BLYP gives Y2Zn2Al [P4/mbm] an electronic density of states near the Fermi level (within about 0.2 eV) of 0.904 states/eV per atom. v2-sregTM gives a sheet of SnMoS3Se [C2/m] (2 layers) a work function φ of 5.90 eV. r²SCAN+SOC gives the (001) surface of HfZr2Ti2N5 [Immm] (15.6 Å film) (remark: doubtful: it includes the strain energy of another functional's geometry) an E_surf of 2.77 J m⁻². r²SCAN gives Rb2PBr5 (100) [I4mm] (thickness t = 11.6 Å) a conduction band minimum below the vacuum level of 3.34 eV. GAM predicts that H substituting for O (site 1 of 5) in CaGe2O5 [P-1] (1 in 20) (remark: doubtful: it includes the strain energy of another functional's geometry) has a substitution energy of 3.65 eV. PET-MAD-S 1.6 (machine-learned potential) gives TaMo3 (100) [C2/m] (thickness t = 6.3 Å) an E_surf of 3.42 J m⁻². MACE-MPA-0 (machine-learned potential) gives HfZrMoIr [F-43m] a formation enthalpy of -0.56 eV atom⁻¹. HSE gives In2Ga3AlSb6 [P-4m2] a computed widest band gap in the vicinity of the Fermi level of 0.613 eV and a computed highest occupied to lowest unoccupied eigenvalue gap of 0.613 eV. PET-OMat-S (machine-learned potential) predicts that PtNi2B [Cmcm] has a bulk modulus B0 of 221 GPa. PET-OMat-S (machine-learned potential) gives Sc4AgZn [P4/mmm] a C44 of 47.68 GPa, a Hill-averaged Poisson ratio of 0.289, a longitudinal wave velocity of the polycrystalline aggregate of 4.832 km/s, a transverse sound velocity vt of the polycrystalline aggregate of 2.630 km/s and a Debye characteristic temperature from elastic data of 313.9 K. GGA-PBEsol predicts that a Zr(Hf) center (site 4 of 5) in MgHf12In3 [P4/mmm] (4.17% Zr-doped) has an electronic density of states near the Fermi level (within about 0.4 eV) of 0.827 states/eV per atom. HSE12s predicts that Zr3C2 [Immm] has an electronic density of states near the Fermi level (within about 0.4 eV) of 0.370 states/eV per atom. HSE predicts that a Hf(Ti) center in TiVRu [I4mm] (1-in-9 replacement) has a substitution energy of 0.63 eV. HSE gives Ti3NbRu4 [P4/mmm] (remark: doubtful: it includes the strain energy of another functional's geometry) a formation enthalpy of -0.85 eV atom⁻¹. r²SCAN+D3(BJ) gives Cu10Zn8InSn [I4/mmm] an electronic density of states near the Fermi level (within about 0.4 eV) of 0.208 states/eV per atom. r²SCAN gives a Mo(W) center in WMn2Si [Fm-3m] (1-in-8 replacement) an electronic density of states near the Fermi level (within about 0.4 eV) of 0.441 states/eV per atom.